Simulation summary

Calculations on Ti3VPd12 [P4/mmm] with r²SCAN yield a resistivity times mean free path along worst axis of 54.3 ×10⁻¹⁶ Ω m² and a spin polarisation of current of 5 %.

Calculations on ScTi$_{2}$Co$_{9}$ [#166] with r²SCAN yield a resistivity times mean free path along worst axis of 15.2 ×10⁻¹⁶ Ω m² and a spin polarisation of current of 53 %.

With r²SCAN, we obtain for Sc$_{4}$MoRu$_{5}$ [#123] a resistivity times mean free path along worst axis of 35.2 ×10⁻¹⁶ Ω m².

Calculations on Y$_{2}$AlSn$_{2}$ [#71] with r²SCAN yield a resistivity times mean free path along worst axis of 27.1 ×10⁻¹⁶ Ω m².

With r²SCAN, we obtain for Ta6CoAl2 [P-62m] a resistivity times mean free path along worst axis of 52.7 ×10⁻¹⁶ Ω m².

With r²SCAN, we obtain for Zn$_{2}$GaAl$_{2}$ [#12] a resistivity times mean free path along worst axis of 8.47 ×10⁻¹⁶ Ω m².

Calculations on Tm$_{8}$Rh$_{5}$C$_{12}$ [#12] with r²SCAN yield a resistivity times mean free path along worst axis of 67.5 ×10⁻¹⁶ Ω m².

With r²SCAN, we obtain for PrRu2Al10 [Cmcm] a resistivity times mean free path along worst axis of 46.8 ×10⁻¹⁶ Ω m².

With r²SCAN, we obtain for YNiCu11 [C2/m] a resistivity times mean free path along worst axis of 15.2 ×10⁻¹⁶ Ω m².

With r2SCAN+U+rVV10, we obtain for LiMn5Br12 [C2/m] a resistivity times mean free path along worst axis of 534 ×10⁻¹⁶ Ω m² and a spin polarisation of current of 100 %.

With r²SCAN, we obtain for Y$_{4}$Zn$_{5}$Ge$_{6}$ [#36] a resistivity times mean free path along worst axis of 217 ×10⁻¹⁶ Ω m².

With r²SCAN, we obtain for Cu$_{4}$AuGe [#74] a resistivity times mean free path along worst axis of 11.1 ×10⁻¹⁶ Ω m².

With r²SCAN, we obtain for MgNiGa$_{2}$ [#63] a resistivity times mean free path along worst axis of 18.2 ×10⁻¹⁶ Ω m².

With r²SCAN, we obtain for Sr$_{2}$NiAgAs$_{2}$ [#187] a resistivity times mean free path along worst axis of 220 ×10⁻¹⁶ Ω m² and a spin polarisation of current of -5 %.

Calculations on Hf$_{3}$Nb$_{2}$Sn$_{3}$ [#193] with r²SCAN yield a resistivity times mean free path along worst axis of 30.0 ×10⁻¹⁶ Ω m².

Calculations on SrAlSi [#194] with r²SCAN yield a resistivity times mean free path along worst axis of 40.4 ×10⁻¹⁶ Ω m².

Calculations on Sc$_{2}$MgRh$_{4}$Zn [#166] with r²SCAN yield a resistivity times mean free path along worst axis of 12.1 ×10⁻¹⁶ Ω m².

Calculations on Ca$_{2}$Rh$_{3}$IrSn$_{4}$ [#115] with r²SCAN yield a resistivity times mean free path along worst axis of 42.9 ×10⁻¹⁶ Ω m².

Calculations on Sr$_{2}$IrZn [#160] with r2SCAN+rVV10 yield a resistivity times mean free path along worst axis of 16.9 ×10⁻¹⁶ Ω m².

With r²SCAN, we obtain for BaIrGe$_{2}$ [#63] a resistivity times mean free path along worst axis of 39.3 ×10⁻¹⁶ Ω m².

Calculations on Sr5LaIn6 [Cmmm] with r²SCAN yield a resistivity times mean free path along worst axis of 22.7 ×10⁻¹⁶ Ω m².

Calculations on Pt$_{2}$RhS$_{4}$ [#74] with r²SCAN yield a resistivity times mean free path along worst axis of 24.8 ×10⁻¹⁶ Ω m².

With r²SCAN, we obtain for CaRh$_{2}$Al$_{8}$ [#55] a resistivity times mean free path along worst axis of 111 ×10⁻¹⁶ Ω m².

Calculations on HfNbMo$_{6}$ [#38] with r²SCAN yield a resistivity times mean free path along worst axis of 9.32 ×10⁻¹⁶ Ω m².